First-principles data

A Ga atom (bonded to 4 O; 2.77 Å from the defect) at interstitial H (charge -1; as a hydroxyl; nearest metals In at 2.6 Å, Zn at 2.6 Å, In at 2.7 Å, Ga at 2.8 Å and Ga at 3.0 Å) in amorphous In-Ga-Zn-O (In:Ga:Zn = 3:2:1) was studied in DFT-r2SCAN (remark: not checked against measurements; a learned potential made the glass; it may ionize in a larger cell; metals trap two of the electrons, and in HSE06 such forms are almost never as stable as charge +1; without the cell's charged background, about 0.2 eV higher per unit of positive charge; with the core hole its sign may differ), where its Ga 1s binding energy shift without final-state effects, relative to the Ga average in the defect-free film equals -0.17 eV and its initial-state contribution to the Ga 1s binding energy shift, referenced to the same atom with no defect present equals 0.10 eV.
Within rev-vdW-DF2, a single manganese solute atom on a substitutional site 2.3 Å below the (10-11) surface of ruthenium is found to have a vertical position of Mn above the clean surface's outermost atoms of -2.26 Å, a Mn displacement from the ideal lattice site of 0.02 Å, a nearest-neighbor Mn–Ru distance of 2.46 Å, a QTAIM charge of Mn of 0.49 e, a ΔM_slab of 0.5 μB and a largest host-lattice atomic displacement u_max of 0.06 Å.
a vacant Ga site near the interface of Al2O3 on a GaAs(001) substrate with Ga termination (0.1 Å into the GaAs from interface 1, the upper cation-terminated (001) face of GaAs against Al2O3, at a site bonded to 2 As + 3 O, Fermi level at the VBM of GaAs, against α-Ga) was studied in HISS (remark: one site in one model; includes a wider rearrangement of the stack; the defect moves or rebonds away from this site; not converged with the cell's size; a hybrid's energy for a metal is a doubtful reference; not checked against measurements), where its formation energy (q = +1) equals 2.76 eV.
Oxygen substituting for selenium in paraguanajuatite (Bi2Se3) (Wyckoff 6c, CN = 3 (Bi), d_avg = 2.85 Å, μi = μi(elemental phase)) was studied in rev-vdW-DF2 with HSE06 band edges (remark: a lower state may be missing; not checked against measurements), where its formation energy (EF = Eg/2) equals -0.81 eV and its favored charge state for the Fermi level at the gap center equals 0.00 e.
Cadmium substituting for aluminum in AlInP2 (No. 115) was studied in DFT-r2SCAN, where its QTAIM charge of the Cd atom with the defect in the 0 charge state equals 0.63 e and its QTAIM charge of the Cd atom with the defect in the -1 charge state equals 0.63 e.
An oxygen-on-nitrogen antisite complexed with fluorine substituting for oxygen in sinoite (N2OSi2) (charge +1, spin 1/2, about C1 symmetry, nucleus: O with 2 Si at 1.60 to 1.63 Å, 3.78 Å from the atom with the most spin) was studied in DD-PBE0 on HSE06 geometries (remark: this charge is never the stable one), where its ¹⁷O A_iso equals -5.17 MHz, its anisotropic part b of the ¹⁷O hyperfine interaction (A∥ = a_iso + 2b) equals -0.50 MHz, its CQ(¹⁷O) equals -5.22 MHz and its N↑ − N↓ in the atom's Voronoi cell equals 0.003 electrons.
Within r2SCAN-D4/SMD//B3LYP-D4 with no outer waters, the aqueous conversion of [Ti(NH3)(OH)4(H2O)] (distorted octahedral, singlet) to [TiO(NH3)(OH)2] (tetrahedral, singlet) (water gained or lost referenced to the liquid) (remark: not checked against measurements) is found to have a standard ΔG at 25 °C of 11.9 kJ/mol.
Ga(C2H5)2(OH) + H2O → Ga(C2H5)(OH)2 + C2H6 (gas-phase protonolysis) was studied in PBE0-D3(BJ)//ωB97X-D3(BJ), where its enthalpy change from reactants to products at 298 K equals -78.6 kJ/mol.
Within DFT-r2SCAN, an O atom (bonded to 4 In; 3.23 Å from the defect) at an O vacancy (charge +2; the missing O was bonded to 3 In and 1 Ga; nearest metals Ga at 2.0 Å, In at 2.3 Å, In at 2.4 Å, In at 2.9 Å and In at 3.5 Å) in amorphous In-Ga-Zn-O (In:Ga:Zn = 10:1:1) (remark: such values missed their lab check; a learned potential made the glass; includes a lasting rearrangement of the glass) is found to have a ¹⁷O C_Q of 2.49 MHz and a ηQ of 0.65.
Within DFT-HSE06, a vacant O site near the interface of orthorhombic-phase HfO2(100) on amorphous SiO2 (1.8 Å into the orthorhombic HfO2 from interface 1, at a site bonded to 3 Hf, Fermi level at the VBM of orthorhombic HfO2, against O2 molecules) (remark: one site in one model; the defect moves or rebonds away from this site; not checked against measurements) is found to have a formation energy (q = +2) of -3.45 eV.
Within DFT-HSE06, free-standing 2H-MoSe2 monolayer with an Al interstitial inside the layer (remark: its charges may be different centres) is found to have a maximum stable defect charge q_max of 1 e and a most negative thermodynamically stable charge of -1 e.
Within rev-vdW-DF2, OH adsorbed on Ir(111) precovered with 2.9 PF3 per nm² (1.03 nm² cell) (remark: this method missed its lab check on clean surfaces) is found to have a formation energy ΔEf with respect to gaseous H2O and H2 of 0.21 eV and a ΔE_ads relative to the clean surface (positive = weaker adsorption) of 0.01 eV.
Fluorine substituting for oxygen complexed with carbon substituting for oxygen in HfO4Zr (No. 7) (polar orthorhombic phase, Hf and Zr in alternate (001) planes, charge -2, spin 1/2, on the O site with 1 Hf and 2 Zr at a mean 2.11 Å and the O site with 2 Hf and 2 Zr at a mean 2.19 Å, about C1 symmetry, nucleus: Hf with 7 O at 2.03 to 2.26 Å, 3.38 Å from the atom with the most spin) was studied in r2SCAN on HSE06 geometries, where its N↑ − N↓ in the atom's Voronoi cell equals 0.022 electrons.
Within r2SCAN+rVV10//rev-vdW-DF2, the formation of solid Co and gaseous 4 PF3 + 1/4 CH4 + 1/4 H2O from gas-phase CoH(PF3)4 + 1/4 HCHO (remark: this method missed its lab check, putting depositions too far uphill) is found to have a ΔE_elec of reaction of 2.20 eV, a reaction free energy ΔG(T = 200 °C, pi = 1 bar for each gas) of -0.49 eV, a reaction free energy ΔG(T = 300 °C, pi = 1 bar for each gas) of -1.01 eV and a reaction free energy ΔG(T = 400 °C, pi = 1 bar for each gas) of -1.52 eV.
An oxygen vacancy complexed with zinc substituting for aluminum in alpha-Al2O3 (No. 167) (energetically preferred configuration in each charge state) was studied in DD-r2SCAN (remark: not checked against measurements), where its relaxation volume in charge state -1 with the Fermi level at the valence band maximum equals 2.8 Å^3, its relaxation volume at charge -1, Fermi level at the bottom of the conduction band equals -5.3 Å^3, its formation energy shift per percent of tensile biaxial (001) strain, q = -1, at EF = EV equals -146 meV/%, its strain derivative of the defect formation energy for uniaxial stress along [100] (tensile strain positive), charge state -1, EF at the VBM, minimum over defect orientations equals -83 meV/% and its max ∂E_form/∂ε for [100] uniaxial stress, tension positive, maximum taken over orientations, charge state q = -1, εF = VBM equals -16 meV/%.
Within r2SCAN+rVV10, initially bare Ag(100), after adsorbing 0.8 O per nm² (1.33 nm² cell) (remark: from a provisional projection) is found to have a mean O-Ag ICOHP for added oxygen bonded to 4 Ag of -1.33 eV and an average O–Ag ICOBI of added O atoms coordinated to 4 Ag of 0.21.
Within PBEsol on HSE06 geometries, phosphorus substituting for silicon complexed with chlorine substituting for carbon in 4H-CSi (4H polytype, charge -1, spin 1/2, on the hexagonal site of C and the quasi-cubic site of Si, about C1 symmetry, nucleus: Si with 4 C at 1.88 to 1.89 Å, 2.68 Å from the atom with the most spin) is found to have a N↑ − N↓ in the atom's Voronoi cell of 0.053 electrons.
The reaction Ni(PEt3)* + PEt3(g) → Ni(PEt3)2* at the added Ni atom (originally bonded to 4 Cl) on NiCl2(10-14) surface with one added formula unit of NiCl2 (1.44 nm² supercell) was studied in rev-vdW-DF2//r2SCAN+rVV10 (remark: not checked against measurements; another spin state is close in energy), where its energy change on ligand uptake equals -1.91 eV.
Within PBEsol on rescaled r2SCAN geometries, the defect pair of manganese and off-center fluorine, each replacing one aluminum atom, in Al (No. 225) (108-site cell, d_pair = 3.51 Å, site-to-site distance 4.88 Å, 2 host neighbors in common, CN(F–Al) = 3) (remark: the same calculation in r2SCAN missed its lab check on indium's pairs in Cu and Ag; may include binding to the vacancy beside F; may not be converged with the k-mesh) is found to have an Eb (positive if bound) of 0.058 eV.
An O atom (bonded to 2 Ga and 1 Zn at 1.86 to 2.04 Å) in a-GaZnO (Ga:Zn = 1:5) (non-defective cell, melt-quench realization 6) was studied in LAK on r2SCAN geometries (remark: such values missed their lab check; a learned potential made the glass), where its ¹⁷O C_Q equals 4.14 MHz.
An Al atom (bonded to C and 2 Cl, and to 3 Cu of the surface) of intact adsorbed AlMeCl2 on bare Cu(111) (coverage 1.14 per nm²) was studied in r2SCAN+rVV10, where its aluminum–carbon bond length equals 1.95 Å, its aluminum–chlorine bond length equals 2.23 Å, its minimum adsorbate–substrate bond length d(Al–Cu) equals 2.48 Å, its max. Al-Cu bond length (adsorbate-substrate) equals 2.71 Å and its Δz above the uppermost heavy atom of the adsorbate-free surface equals 2.2 Å.
An O atom (in C5HF6O2; bonded to C, and to In of the surface; one of 2 alike) of reacted hexafluoroacetylacetone (enol) (split into C5HF6O2 (on In) and H (on O)) on fluorinated (111) face of bixbyite-structured In2O3 carrying 3.4 bridging fluorine atoms per square nanometer (θ = 0.56 nm⁻²) was studied in r2SCAN ΔSCF on r2SCAN+rVV10 geometries (remark: not checked against measurements; other products may be lower), where its shift in O 1s binding energy from O bonded to C in gaseous Hhfac equals -1.20 eV, its initial-state part of the O 1s shift (relative to O bonded to C in gaseous Hhfac) equals 0.17 eV and its final-state (screening) contribution to the O 1s core-level binding-energy shift relative to O bonded to C in gaseous Hhfac equals -1.37 eV.
An O atom (in OH; bonded to H, and to Si of the surface; donating an H bond to O; one of 2 alike) of reacted H2O2 (split into 2 × OH (on Si)) on Si(110) surface with each outermost Si atom capped by one H atom (θ = 0.80 nm⁻²) was studied in r2SCAN ΔSCF on r2SCAN+rVV10 geometries (remark: not checked against measurements; other products may be lower), where its ΔBE(O 1s) vs. O bonded to H and O in H2O2(g) equals -4.46 eV, its ΔEB^IS(O 1s) with respect to O bound to H and O in gaseous H2O2 equals -1.20 eV and its final-state effect on the O 1s CLS relative to gaseous H2O2 (O bonded to H and O) equals -3.26 eV.
Zirconium substituting for yttrium in C-type O3Y2 (charge -1, on the Y site with 6 O at 2.25 to 2.33 Å, atom: Y with 6 O at 2.24 to 2.45 Å, 3.5 Å from the defect) was studied in DFT-r2SCAN, where its Y Bader charge q (ground state) equals 2.09 e and its defect-induced change in the Bader charge on yttrium equals -0.11 e.
Within DFT-r2SCAN, a Ga atom (bonded to 5 O; 2.46 Å from the defect) at interstitial H (charge +1; as a hydroxyl; nearest metals Zn at 2.3 Å, Zn at 2.4 Å, Ga at 2.5 Å, Zn at 2.6 Å and Ga at 2.7 Å) in amorphous In-Ga-Zn-O (In:Ga:Zn = 1:3:6) (remark: such values missed their lab check; a learned potential made the glass) is found to have a gallium-71 quadrupolar coupling C_Q of 13.1 MHz and a ηQ of 0.71.
Within r2SCAN on r2SCAN+rVV10 geometries, a free-standing (-111) film of 6 cation layers cut from monoclinic (P21/c) Hf0.5Zr0.5O2 (Hf and Zr in alternate planes, bare, doped with 1 Y for Hf and 1 interstitial H per 44 Å² cell, dopants in the second cation layer) (remark: not checked against measurements) is found to have an incorporation energy of Y from bixbyite Y2O3 and H2O, with monoclinic HfO2 as by-product of 0.138 eV per Y and a change in vacuum-level offset upon doping (face nearer the dopants minus far face) of 0.08 eV.
Within r2SCAN-D4/SMD//B3LYP-D4, ethylenediamine-assisted hydrolysis of the Si–C bond in the low-k organosilicate cluster model Si(OSiH3)(OH)2–CH3 in aqueous solution (1 M etchant, 3 more waters treated explicitly, associative channel) (remark: this method missed its lab check) is found to have a Gibbs free energy of the reactant complex relative to the separated reactants at 25 °C of -3.3 kJ/mol, a Gibbs free energy of the first transition state (Si-O bond formation and H transfer) relative to the separated reactants at 25 °C of 54.0 kJ/mol, a ΔG(INT) vs. separated reactants (adduct, 25 °C) of 44.1 kJ/mol, a relative free energy of TS2 at 25 °C (Si-C cleavage and H transfer, separated reactants taken as zero) of 137.1 kJ/mol and a ΔG(separated reactants → product complex) at 25 °C of -94.9 kJ/mol.
Zirconium substituting for gallium in Al3GaP4 (No. 215) (ordered alloy, at the chemical-potential limit that minimizes the defect formation energy, μ_Zr = -2.08 eV and μ_Ga = 0 eV referenced to the elements) was studied in r2SCAN with HSE06 band edges + a polaron self-interaction correction (remark: not checked against measurements), where its formation energy at the VBM for charge state 0 equals 2.76 eV.
Palladium in an interstitial position in YAG (Al5O12Y3) was studied in r2SCAN with HSE06 band edges (remark: a lower state may be missing; a further charge may be stable; the carriers may be the host's own; a charge may not be stable), where its most positive thermodynamically stable charge state equals 4 e.
An O atom (bonded to 1 In and 2 Ga at 1.83 to 2.20 Å) in a-InGaO (In:Ga = 1:5) (non-defective cell, melt-quench realization 7) was studied in LAK on r2SCAN geometries (remark: such values missed their lab check; a learned potential made the glass), where its ¹⁷O C_Q equals 4.35 MHz.
A neutral Ca atom on In's site in clean In-adatom InN(0001)-(2×2) surface (1.30 nm² supercell) was studied in r2SCAN+rVV10 (remark: includes a rearrangement of the surface; its electronic state is in doubt; the polar slab has an unscreened field; the reference's carrier lies at the surface, so it depends on that one's depth), where its mean length of the Ca atom's bonds to the host in the fifth atomic layer equals 2.34 Å.
Within rev-vdW-DF2, C2H2(ads) → CHC(ads) + H(ads) on Al-terminated NiAl(100) is found to have a C–H distance in the transition state, breaking bond of 1.76 Å, a TS imaginary mode frequency with a frozen slab (absolute value) of 774 cm-1, a q_Bader(ads) at the TS of -2.66 e and a ZPE correction to the forward barrier of -0.13 eV.